Calculated properties

Calculations on tetragonal LiBiZr₂O₆ (P4/mmm) with PBEsol (remark: doubtful: it includes the strain energy of another functional's geometry) yield a formation energy of -2.53 eV per atom.
With MACE-MPA-0 (machine-learned potential), we obtain for monoclinic AuNaTe₄ (P2/c) (remark: doubtful: it relaxed to a cell whose proportions differ from the given one's by over 8%) a formation energy of -0.28 eV per atom.
Calculations on orthorhombic Ni₄GeSi₃ (Cmc2₁) with PET-OMat-S (machine-learned potential) (remark: doubtful: it relaxed to a cell whose proportions differ from the given one's by over 8%) yield a formation energy of -0.42 eV per atom.
Calculations on monoclinic MgCuZn₂O₄ (Pm) with PBEsol yield a formation energy of -1.50 eV per atom.
Calculations on monoclinic Ga₂AlSb₃ (Cm) (Cm order) with AM05 (remark: doubtful: it includes the strain energy of another functional's geometry) yield a formation energy of -0.13 eV per atom.
With MACE-MPA-0+D3(BJ) (machine-learned potential), we obtain for tetragonal Ba₂ZrTiO₆ (P4mm) a formation energy of -3.37 eV per atom.
Calculations on hexagonal Lu₂GaScSe₆ (P-6m2) with PBEsol (remark: doubtful: it includes the strain energy of another functional's geometry) yield a formation energy of -1.28 eV per atom.
With LAK, we obtain for cubic rubidium cadmium trifluoride (Pm-3m) a formation energy of -2.87 eV per atom.
In experiments on InTe (I4/mcm), the formation enthalpy is -17.2 kcal/mol, or -0.373 eV/atom (298 K). Calculations on hexagonal indium(II) telluride (P6₃/mmc) with r²SCAN+D3(BJ) (remark: doubtful: it includes the strain energy of another functional's geometry) yield a formation energy of -0.45 eV per atom.
With PET-OMat-S (machine-learned potential), we obtain for monoclinic SnGeS₂ (Cc) (remark: doubtful: it includes the strain energy of another functional's geometry) a formation energy of -0.35 eV per atom.
With SevenNet-l3i5 (machine-learned potential), we obtain for monoclinic Ga₂AlInS₆ (Cm) a formation energy of -0.68 eV per atom.
Calculations on hexagonal Co₄GeSi (P-6m2) with AM05 (remark: doubtful: it includes the strain energy of another functional's geometry) yield a formation energy of -0.32 eV per atom.